- α-NaS, at 0.5 GPa: PBE calculated smallest direct gap 1.717 eV
- rocksalt SrO, at 4 GPa: HSE06@PBE calculated smallest direct gap 5.070 eV [measured: SrO (NaCl structure, Fm-3m) at ambient pressure: smallest direct gap 5.79 eV (2 K, at X)]
- ordered Cd0.5Zn0.5F2 (space group Cmmm), at 6 GPa: HSE06@PBE calculated smallest direct gap 5.360 eV
- marcasite-type RuP2: AM05 calculated smallest direct gap 0.976 eV
- Ga6 S1 Se5 (space group Cm): r2SCAN+D4 calculated smallest direct gap 1.530 eV
- ordered LiZnP0.5As0.5 (space group R3m), +3.6% biaxial (0001) strain at constant perpendicular cell length: PBE calculated smallest direct gap 0.587 eV
- Lu4 O12 Ti3 (space group R-3), -1% (0001) biaxial strain: optB88-vdW calculated smallest direct gap 2.897 eV
- Li2PdH4 (space group I4/mmm), +1.5% biaxial strain in the (001) plane: HSE06@PBE calculated smallest direct gap 3.300 eV
- BaCaSn2O6 (space group P4/mmm), on the lattice of BaCaTi2O6: vdW-DF-cx calculated smallest direct gap 3.489 eV
- Cd2SeTe (space group R3m), -1.2% biaxial strain in the (0001) plane: HSEsol calculated smallest direct gap 0.831 eV
- Ge1 Si10 Sn1 (space group Cm): PBE0@PBE calculated smallest direct gap 1.677 eV
- Al5 In1 N6 (space group P3m1), sheared by +3.6% between the [1-100] and [11-20] axes: PBEsol calculated smallest direct gap 1.324 eV